| Compound | System | Theory | Remark | Log10 of the backward rate constant in s⁻¹ (300 °C, per site at unit coverages) |
|---|---|---|---|---|
| formation of 2 OH* from H2O* and O* on the Ir(100) facet | - | harmonic transition-state theory on rev-vdW-DF2 | this method missed its lab check on barriers; a lower minimum than the products' lies just after the saddle | 10.8 |
| dissociation of adsorbed Si2H6 into adsorbed SiH3SiH2 and adsorbed H on Ni-terminated δ-Ni2Si(100), axes ordered b < a < c, at a CO precoverage of 5.7 nm⁻² | surface cell area 1.05 nm² | harmonic transition-state theory on rev-vdW-DF2 | this method missed its lab check on clean surfaces' barriers; the layer rearranges into a higher form than its reference, and a lower one may exist | 9.8 |
| the reaction SiI3OCH3* → SiI2OCH3* + I* on Si-terminated NbSi2(10-12) precovered with 11.7 O per nm² | 1.53 nm² cell | harmonic transition-state theory on optB88-vdW//rev-vdW-DF2 | the same calculation in rev-vdW-DF2 missed its lab check on clean surfaces' barriers; the surface itself rearranges; the layer rearranges into a lower form than its reference; the layer rearranges into a higher form than its reference, and a lower one may exist; the layer has a lower arrangement that the search missed; may include a further rebuilding of the surface | -2.3 |
| splitting of surface-bound SiH2I2 into adsorbed SiHI2 and one hydrogen adatom on the silicon-terminated (110) face of Mo3Si precovered with 8.9 chlorine atoms per square nanometer | surface cell area 1.35 nm² | harmonic transition-state theory on RPBE//rev-vdW-DF2 | the surface itself rearranges; the barrier may be too high, as the path starts above the reactants' lowest state; the layer rearranges into a higher form than its reference, and a lower one may exist | -9.7 |